Computed values

## Pt5InGe (P4/mmm), neutral Pt vacancy (12-fold site), 28-atom cell, from the pure elements
WC results
remark: doubtful: it includes the strain energy of another functional's geometry
E_form: 0.82 eV

## (110)-oriented ScZr4Ru5 surface (No. 123), 6.8-Å-thick slab
r2SCAN meta-GGA results
calculated band gap Eg: 0.00 eV

## KNaMg2P2 (No. 99), neutral Vac_P defect (site 2 of 2), supercell of 24 atoms
TPSS results
remark: doubtful: the moment doesn't fit the electron count, so bands are partly filled on this k-mesh
total spin moment per cell: 0.783 Bohr magnetons
largest local magnetic moment (spin contribution): 0.033 Bohr magnetons

## (10-10)-oriented Cs2LaAgI6 surface (No. 164), 7.2-Å-thick slab
r2SCAN meta-GGA results
conduction band minimum below the vacuum level: 2.21 eV

## (110)-oriented zircon-type ScVO4 surface, 7.2-Å-thick slab
HSE06 hybrid DFT results
specific surface energy: 0.76 J/m^2

## (110)-oriented Hf2Zn2Ga surface (No. 65), 8.0-Å-thick slab
optB88-vdW results
workfunction: 3.97 eV

## Ga5P2AsSb2 (Imm2), (100) surface, 8.1 Å film
r2SCAN meta-GGA results
conduction band minimum below the vacuum level: 4.03 eV

## CaTlTeI (No. 160)
HSE06 hybrid DFT results
calculated minimum direct band gap: 2.979 eV
hole effective mass mh* harmonically averaged over directions: 0.452 m_0